{"formula": "α-cristobalite SiO2(101) with 4.9 single silanols per nm²", "case": "band of the bend of OH bonded to Hf and Si (one mode per cell) at the reacting site after the step O-HfBr3* + H2O → O-HfBr2(OH)* + HBr (earlier: HfBr4 binds at O-H and loses Br as HBr), 1.6 nm² cell", "xc": "r²SCAN+rVV10", "remark": "such values missed their lab check in r2SCAN+rVV10; the product may have lower forms", "harmonic wavenumber [cm-1]": 986}
{"formula": "the reaction AlH3(N(CH3)3)* → AlH3* + N(CH3)3* on Ir(111) precovered with 3.1 acac per nm²", "case": "1.61 nm² cell, acac: acetylacetonate", "xc": "RPBE//rev-vdW-DF2", "remark": "the layer has a lower arrangement that the search missed; the barrier may be far too high, as the path may not begin at the reactant's lowest pose; the layer rearranges into a higher form than its reference, and a lower one may exist; the search may have missed a lower arrangement of the layer; any barrier to entering the layer is left out; only an estimate, as no saddle converged", "energy of the transition state relative to the gas-phase reactant [eV]": -0.72}
{"formula": "Mo2C", "sg": "Pbcn", "case": "Hf migration by the vacancy mechanism, on Mo's site, paired with a vacancy of Mo, axes a < c < b", "xc": "PBEsol on r²SCAN geometries", "remark": "not checked against measurements; activation energies built on it missed their lab check", "migration barrier (within the (010) plane) [eV]": 2.77, "upper bound on the migration barrier (in all three dimensions) [eV]": 2.79, "top of the highest hop in which the guest moves (above the lowest guest-vacancy pair) [eV]": 1.89}
{"formula": "diamond(111), with one H on each top C atom, after replacing 4.6 H per nm² by F", "case": "0.88 nm² surface cell", "xc": "HSE06//r²SCAN+rVV10", "remark": "r2SCAN+rVV10 missed its lab check on level shifts", "highest occupied level of the slab's upper half (relative to vacuum) [eV]": -5.63, "lowest unoccupied level of the slab's upper half (relative to vacuum) [eV]": -0.61}
{"formula": "amorphous oxide with a metal composition of In:Ga:Zn = 3:1:1", "case": "O atom (bonded to 1 In, 1 Ga and 2 Zn; 3.56 Å from the defect) at an O vacancy (charge +2; the missing O was bonded to 2 In and 2 Zn; nearest metals In at 2.0 Å, In at 2.2 Å, Zn at 2.6 Å, Zn at 2.9 Å and Zn at 3.1 Å)", "xc": "DFT (r2SCAN)", "remark": "such values missed their lab check; a learned potential made the glass; includes a lasting rearrangement of the glass", "quadrupole coupling C_Q of ¹⁷O [MHz]": 2.87, "field-gradient asymmetry η": 0.26}
{"formula": "amorphous In-Ga-Zn oxide (In:Ga:Zn = 10:1:1)", "case": "H atom (of a hydroxyl; nearest O at 0.970 and 2.13 Å; its O has In at 2.16 Å (which has 6 O), In at 2.22 Å (5 O), In at 2.46 Å (6 O)) at interstitial H (charge +1; as a hydroxyl; nearest metals In at 2.5 Å, In at 2.6 Å, In at 2.6 Å, In at 2.8 Å and In at 3.1 Å)", "xc": "HSE06 on r²SCAN geometries", "remark": "such values missed their lab check, which had only other elements; a learned potential made the glass; includes a lasting rearrangement of the glass", "quadrupole coupling C_Q of ²H [MHz]": 0.286, "field-gradient asymmetry η": 0.04}
{"formula": "initially clean amorphous HfO2 after adsorption of 10.0 HCl/nm²", "case": "reaction HCl(g) → HCl(surface, split or whole), 1.20 nm² surface cell", "xc": "rev-vdW-DF2//r²SCAN+rVV10", "remark": "not checked against measurements; a rebuilt layer, which a real surface needn't reach; one patch of a glass that a learned potential made", "mean reaction energy (from 7.5 per nm² up to this coverage) [eV]": -0.54}
{"formula": "unfunctionalized (10-10) face of ZnO in the wurtzite structure", "case": "C atom (in C2H6N; bonded to 3 H and N; one of 2 alike) of the adsorbed product of the step ZrCp(NMe2)3 → Zr(C5H5)(NMe2)2* + NMe2*, surface coverage 0.75 nm⁻²", "xc": "HSE06 ΔSCF on r²SCAN+rVV10 geometries", "remark": "its lab check passed, but had no case like this; the product may have lower forms", "core-level C 1s binding energy (from the vacuum level of the adsorbate-free surface, calibrated to one measured line) [eV]": 290.12}
{"formula": "Ga on the Sn site with a neighbouring S vacancy in a free-standing 1T-SnS2 monolayer", "xc": "rev-vdW-DF2", "remark": "such values missed their lab check", "transition level above valence band (0/-1) [eV]": 1.44, "transition level below conduction band (0/-1) [eV]": 0.04, "transition level relative to the vacuum level (0/-1) [eV]": -5.50}
{"formula": "the aqueous reaction CH3C(O)OOH + SiH2(NH2)(SiH3) → CH3COOH + SiH2(NH2)(OSiH3)", "case": "undissociated molecules at 1 mol/L in pure water, no explicit solvent", "xc": "ωB97M-V/C-PCM//B3LYP-D4", "remark": "checked against only a few measurements", "Gibbs energy of reaction at 25 °C [kJ/mol]": -538.1}
{"formula": "TaI5 adsorbed on the CH3CH(CH2)CH3-precovered Al-terminated Al3Ta(110) surface (3.6 CH3CH(CH2)CH3/nm²)", "case": "surface cell area 1.4 nm²", "xc": "optB88-vdW//rev-vdW-DF2", "remark": "a rough estimate, and no saddle", "energy to press the molecule through the layer, relative to the gas [eV]": 1.50}
{"formula": "half-monolayer (2×1)-O structure on W(110), with O in threefold-coordinated hollows, after adsorbing Cl at an areal density of 7.1 × 10¹⁴ cm⁻²", "case": "1.13 nm² surface cell", "xc": "r²SCAN+rVV10", "remark": "a rebuilt layer, which a real surface needn't reach; from a provisional projection", "mean ICOHP of the intact back bonds to O, W before the modification (surface W bonded to 1 Cl of the added atoms) [eV]": -2.60, "mean ICOHP of the intact back bonds to O, W after the modification (surface W bonded to 1 Cl of the added atoms) [eV]": -2.40}
{"formula": "cubic AuAl2", "sg": "Fm-3m", "case": "Be_Au center", "xc": "RPBE on r²SCAN geometries", "remark": "not checked against measurements", "solution energy (against bulk Be and bulk Au) [eV]": 1.65}
{"formula": "fluorinated monoclinic ZrO2(-111) surface at a F coverage of 18.0 nm⁻²", "case": "ligand transfer F* + SiCl4 → Cl* + SiFCl3, which hands Cl to a top Zr atom (originally bonded to 5 F and 3 O; already with 2 Cl in place of as many F), 1.33 nm² surface cell", "xc": "RPBE//r²SCAN+rVV10", "remark": "r2SCAN+rVV10 missed its lab check on barriers; a higher saddle may lie on the way; a lower path may exist; the saddle may be that of another motion; the starting surface has a lower form; the surface is metastable, as it has a lower form", "activation barrier (from the adsorbed state) [eV]": 3.36, "transition-state energy (relative to the separated reactants) [eV]": 3.72, "reverse barrier (from the adsorbed products) [eV]": 2.36, "overall barrier (largest rise from any state to a later one, desorption included) [eV]": 3.72}
{"formula": "amorphous GaZnO_x (Ga/Zn = 1/2)", "case": "O atom (bonded to 2 Ga and 2 Zn; 3.04 Å from the defect) at an O vacancy holding one H (charge +1; as H on metal; the missing O was bonded to 2 Ga and 1 Zn; nearest metals Zn at 1.9 Å, Ga at 2.0 Å, Ga at 2.4 Å, Zn at 3.2 Å and Ga at 3.3 Å)", "xc": "DFT (r2SCAN)", "remark": "not checked against measurements; a learned potential made the glass; without the cell's charged background, about 0.2 eV higher per unit of positive charge; with the core hole its sign may differ", "initial-state O 1s binding-energy shift (relative to its element's mean in the defect-free film) [eV]": 0.04, "initial-state O 1s binding-energy shift (relative to the same atom without the defect) [eV]": 0.20}
{"formula": "Ge(110), each top Ge atom capped by one H, after adsorption of 0.7 HCl nm⁻²", "case": "1.36 nm² surface cell", "xc": "r²SCAN+rVV10", "remark": "a rebuilt layer, which a real surface needn't reach", "mean Bader charge (added H bonded to 1 Ge) [e]": -0.33, "mean H-Ge bond length (added H bonded to 1 Ge) [Å]": 1.535}
{"formula": "otherwise H-saturated 2×1 Si0.75Ge0.25(001) surface", "case": "band of the rock of SiH3 bonded to Si (mixed with the motion of the slab's own bonds; 4 modes per cell) at the reacting site after the step Si2H6(g) → SiH3* + SiH3* (at the two atoms of one dimer (bare Si and bare Si)), cell area 2.4 nm²", "xc": "rev-vdW-DF2", "remark": "not checked against measurements; the product may have lower forms", "infrared intensity (per cell, field normal to the surface) [km/mol]": 1.0}
{"formula": "amorphous GaZnO_x (Ga/Zn = 1/1)", "case": "Ga atom (with a share of the trapped electrons; neighbours O at 1.83, 1.99 and 1.99 Å; nearest metal Zn at 2.52 Å; 3.05 Å from the defect) at interstitial H (charge -1; as a hydroxyl; nearest metals Zn at 2.3 Å, Zn at 2.5 Å, Zn at 2.6 Å, Zn at 2.6 Å and Ga at 2.8 Å)", "xc": "DFT (r2SCAN)", "remark": "a learned potential made the glass; metals trap two of the electrons", "gain of s electrons in the atom's sphere (relative to the same atom without the defect)": 0.13}
{"formula": "bare Ti(0001)", "case": "O atom (in CHO2; bonded to C, and to 3 Ti of the surface; one of 2 alike) of reacted HCOOH (split into CHO2 (on Ti) and H (on Ti)), coverage 0.84 per nm²", "xc": "r²SCAN ΔSCF on r²SCAN+rVV10 geometries", "remark": "its lab check passed, but had no case like this; other products may be lower", "core-level O 1s binding energy (from the Fermi level, calibrated to one measured line) [eV]": 532.17}
{"formula": "monoclinic Ga2O3", "case": "Ag_Ga center, charge 0, spin 1, on the Ga site with 6 O at a mean 2.00 Å, about Cs symmetry, nucleus: Ga with 6 O at 1.93 to 2.09 Å, 3.13 Å from the atom with the most spin, mean of 2 alike", "xc": "r²SCAN on HSE06 geometries", "remark": "the isotropic part lacks core polarization; in a test radical the isotropic part was over 25% off the all-electron value", "isotropic ⁶⁹Ga hyperfine coupling a [MHz]": -16.7, "axial ⁶⁹Ga hyperfine coupling b (A∥ = a + 2b) [MHz]": 0.14}
{"formula": "V/Cl/Si(100)-(2×1) (single V adatom, one Cl per dimer atom)", "xc": "rev-vdW-DF2", "remark": "the same calculation in r2SCAN+rVV10 missed its lab check on barriers; the adatom is metastable, as it's lower once it enters or rearranges the surface; it may sink or react before it hops", "hopping diffusion barrier in the easiest direction [eV]": 0.828}
{"formula": "gas-phase reaction RhCl(CO)2 + CH3SH → Rh(CH3S)(CO)2 + HCl", "xc": "ωB97X-D3(BJ)", "Rh-S distance (new bond in the first product) [Å]": 2.26, "Rh-S Mayer bond order (new bond in the first product)": 0.79, "Hirshfeld charge on the Rh in the first product [e]": 0.16, "H-Cl distance (new bond in the second product) [Å]": 1.28, "H-Cl Mayer bond order (new bond in the second product)": 0.99}
{"formula": "reaction Ru(dmbd)(CO)3* → Ru(dmbd)(CO)2* + CO* on Ru(10-15) precovered with 5.9 O per nm²", "case": "1.69 nm² cell, dmbd: 2,3-dimethylbutadiene", "xc": "rev-vdW-DF2", "remark": "this method missed its lab check on clean surfaces' barriers; the search may have missed a lower arrangement of the layer", "activation barrier from the adsorbed reactant [eV]": 0.10, "energy of the transition state relative to the gas-phase reactant [eV]": -3.14}
{"formula": "reaction Al(C2H5)(EtCp)* → Al(EtCp)* + C2H5* on Al-terminated NiAl(100)", "xc": "rev-vdW-DF2", "remark": "this method puts whole depositions too far uphill; an adsorbate's ring lies on the surface, and has nearly left its metal", "reaction energy (each species adsorbed separately) [eV]": -0.41}